1. gaseous NiMe2(tmeda), name: dimethyl(tetramethylethylenediamine)nickel: binary-encounter-Bethe (BEB) theory on Hartree-Fock orbitals with an ωB97M-V threshold (remark: not checked against measurements) total electron-impact ionization cross section at 8 eV 0.320 Å², total electron-impact ionization cross section at 10 eV 1.07 Å², total electron-impact ionization cross section at 12 eV 1.99 Å², total electron-impact ionization cross section at 15 eV 4.22 Å², total electron-impact ionization cross section at 20 eV 9.57 Å², total electron-impact ionization cross section at 30 eV 18.5 Å²
2. Al₀.₆₇Sc₀.₃₃N:Y (16.7 cat%), layered hexagonal structure with the layers fixed flat, epitaxially strained to the (0001) plane of the wurtzite phase at +2% biaxial strain, single Al₂₄Sc₁₆Y₈N₄₈ SQS: GGA-PBEsol (remark: not checked against measurements) unit-cell parameter a 3.481 Å, c lattice parameter 4.518 Å
3. orthorhombic Si₂N₂O (disilicon dinitride oxide) (Cmc2₁), N_O, μ_tot(q = +1) = 2 μB, μ_tot(q = 0) = 1 μB, q = 0 in a metastable atomic configuration: HSE (remark: from an extrapolated curve; such values missed their lab check) Franck–Condon shift dFC in charge state +1, from the geometry of charge state 0 0.86 eV, Huang–Rhys factor on the q = +1 potential energy surface, starting from the q = 0 structure 16
4. (0001) face of β-Si₃N₄ bearing 6.0 OH and 6.0 NH per 100 Å², reaction O-H* + WF6 → O-WF5* + HF (first ligand exchange), A_cell = 1.50 nm²: rev-vdW-DF2//r²SCAN+rVV10 (remark: not checked against measurements) energy of the separated products relative to the separated reactants -0.03 eV, overall reaction energy at the most favourable site found (isolated reactants → isolated products) -0.09 eV, energy of reaction with all products still adsorbed, relative to the isolated reactants -0.15 eV, energy required to desorb the gaseous product 0.12 eV
5. AlN (aluminium nitride), Hf_Al-Zr_Al pair, charge +1, spin 1/2, about C1 symmetry, nucleus: Al with 4 N at 1.86 to 1.90 Å, 3.15 Å from the atom with the most spin: r²SCAN on HSE06 geometries ²⁷Al nuclear quadrupole coupling constant (NQCC) -3.90 MHz, Voronoi spin population of the atom 0.004 electrons
6. cubic TaC (tantalum(IV) carbide) (Fm3̄m), unsupported 2.97-nm-thick nanosheet with (111) faces, made, 23 atomic layers, Ta-terminated on both sides, T = 300 K, transport along [101̄]: RPBE on rescaled r²SCAN geometries (remark: not checked against measurements) ballistic conductance per width G/W at -0.2 eV relative to the Fermi level 23.8 G₀/nm, ballistic conductance per width G/W at -0.1 eV relative to the Fermi level 23.3 G₀/nm, ballistic conductance per width G/W at +0.1 eV relative to the Fermi level 21.3 G₀/nm, ballistic conductance per width G/W at +0.2 eV relative to the Fermi level 24.3 G₀/nm
7. non-crystalline In–Ga–Zn oxide with [In]:[Ga]:[Zn] = 2:3:1, In atom (neighbours O at 2.00, 2.04, 2.08 and 2.12 Å; nearest metal Zn at 2.93 Å; 2.39 Å from the defect) at an O vacancy (charge +2; the missing O was bonded to 3 In and 1 Ga; nearest metals In at 2.4 Å, In at 2.4 Å, In at 2.5 Å, Ga at 2.6 Å and Ga at 2.6 Å): HSE06 on r²SCAN geometries (remark: such values missed their lab check, which had only other elements; a learned potential made the glass; includes a lasting rearrangement of the glass) quadrupole coupling constant C_Q of ¹¹⁵In 210 MHz, quadrupolar asymmetry 0.54
8. aqueous cleavage of the Si-Si bond of SiH(OSiH3)(SiH3)-SiH3 (a cluster model of silicon's native oxide) by water (helped by NH3), associative attack at 1 molar etchant, with 3 more water molecules included explicitly: r²SCAN-D4/SMD//B3LYP-D4 (remark: this method missed its lab check) ΔG‡ at 25 °C (maximum rise in G from the reactants or any prior minimum) 50.7 kJ/mol, lg(k/s⁻¹) per bond from Eyring theory at 25 °C and c(etchant) = 1 mol/L 3.9